a-InGaZnO4, O atom (neighbours Zn at 1.88 Å (which has 3 O), Zn at 1.98 Å (4 O), Zn at 2.05 Å (4 O), Zn at 2.12 Å (4 O); 2.34 Å from the defect) at an O vacancy (charge +2; the missing O was bonded to 2 In and 2 Zn; nearest metals Zn at 2.2 Å, In at 2.3 Å, In at 2.4 Å, Zn at 2.5 Å and Zn at 3.4 Å) by LAK on r2SCAN geometries (remark: such values missed their lab check; a learned potential made the glass) -> nuclear quadrupole coupling constant C_Q of ¹⁷O 1.84 MHz, quadrupole asymmetry parameter η 0.61